First-principles data

Crystal	Symmetry	Functional	Change of the gap with temperature near 300 K at a fixed lattice, with r2SCAN's phonons [meV/K]
double perovskite Sr2AlNbO6	-	r2SCAN	-0.380
Al3AsP2	Cmc2_1	r2SCAN	-0.353